With MS0, we obtain for C2Cl4N3P in Cmcm a hole eff. mass (directional harmonic avg.) of 2.058 m0.

Calculations on Sb4S2TeSeCl4 in Cm with rev-vdW-DF2 (remark: doubtful: it relaxed to a cell whose proportions differ from the given one's by over 8%) yield a hole eff. mass (directional harmonic avg.) of 0.980 m0.

Calculations on CdPb5S2Se4 in P1 with r2SCAN meta-GGA (remark: doubtful) yield a hole eff. mass (directional harmonic avg.) of 0.190 m0.

With r2SCAN+rVV10, we obtain for SO2Cl2 in Fdd2 (remark: doubtful) a hole eff. mass (directional harmonic avg.) of 7.933 m0.

Calculations on C17H10N5O8S4 in P-1 with rMS-RPBEl (remark: doubtful) yield a hole eff. mass (directional harmonic avg.) of 2.938 m0.

Calculations on Zn2GaAl3O8 in Cm (constrained to the Zn2InAl3O8 lattice) with DFT (PBEsol) (remark: doubtful) yield a hole eff. mass (directional harmonic avg.) of 1.798 m0.

With MS-PBEl, we obtain for ZnSnSSe in P63mc (+1% biaxial strain in the (0001) plane, other dimensions held) a hole eff. mass (directional harmonic avg.) of 0.656 m0.

With vdW-DF3-opt2, we obtain for MgCd2HgS4 in I-42m (+0.8% uniaxial strain along [100]) a hole eff. mass (directional harmonic avg.) of 0.363 m0, a ΔE vs. the undeformed cell of 0.125 meV per atom and an axial stress under uniaxial loading (tensile positive) of 0.207 GPa.

With r2SCAN meta-GGA, we obtain for R-Nb2O5 ((100) in-plane biaxial strain of +0.75%) a hole eff. mass (directional harmonic avg.) of 1.955 m0.

With vdW-DF2, we obtain for GaBN2 in P-4m2 a hole eff. mass (directional harmonic avg.) of 0.583 m0.

Calculations on TaI3Br in C2/m with M06-SX (remark: doubtful) yield a hole eff. mass (directional harmonic avg.) of 0.665 m0.

Calculations on CsTaCl6 in F-43m with DFT-LDA (remark: doubtful) yield a hole eff. mass (directional harmonic avg.) of 1.399 m0.